Computed values

When 4H-SiC(000-1)/TiC(111) heterointerface with Pt atoms occupying Ti sites (incorporated dose: 3.05x10^14 at/cm2) is calculated with r2SCAN meta-GGA (remark: the cell has a built-in field; a lone dopant may differ; an idealized interface; this method failed its lab check on Si and Ge), the electron SBH is 1.38 eV and the ΦBp is 1.22 eV.
We ran r²SCAN+rVV10 on fcc Co(110) deposited on β-SiB3(010) (remark: this method failed a lab check: work of separation) and found that its ideal work of separation (W_sep) is 3.77 J/m2.